Compound, Symmetry, Case, Theory, Remark, Result
KLaZr2O6, P4/mmm, -, GGA-PBEsol, doubtful, directionally averaged hole effective mass (harmonic mean) 1.583 m_0
rhombohedral BiAlO3, R3c, "(0001) biaxial strain, ε = -0.75%", GGA-PBEsol, -, directionally averaged hole effective mass (harmonic mean) 1.594 m_0; strain energy 1.792 meV/atom; avg. in-plane stress (+ = tension) -3.135 GPa
CaCO3, Ama2, +1% biaxial strain in the (001) plane, GGA-PBE, doubtful, directionally averaged hole effective mass (harmonic mean) 2.983 m_0
Ca5ZnO6, P-6m2, -, GGA-PBE, -, directionally averaged hole effective mass (harmonic mean) 3.742 m_0
cubic LaAlO3, Pm-3m, "(001) biaxial strain, ε = +2.4%", GGA-PBEsol, doubtful, directionally averaged hole effective mass (harmonic mean) 0.899 m_0
Ruddlesden-Popper Sr2TiO4, I4/mmm, at 8 GPa, WC, -, directionally averaged hole effective mass (harmonic mean) 1.357 m_0
Sb2SSeTe, R3m, "(0001) biaxial strain, ε = +1.5%", revPBE+D3(BJ), -, directionally averaged hole effective mass (harmonic mean) 0.198 m_0
Ge4SSe3, Pm, -, rSCAN, -, directionally averaged hole effective mass (harmonic mean) 0.561 m_0
NaBiHf2O6, R3, -, r²SCAN, -, directionally averaged hole effective mass (harmonic mean) 2.891 m_0
rock-salt NaI, -, -, RPBE, -, directionally averaged hole effective mass (harmonic mean) 0.946 m_0
alpha-CsPbI3, Pm-3m, -, GGA-PBEsol, -, directionally averaged hole effective mass (harmonic mean) 0.130 m_0
Ca2BiNbO6, Pmm2, -, rVV10, doubtful, directionally averaged hole effective mass (harmonic mean) 1.224 m_0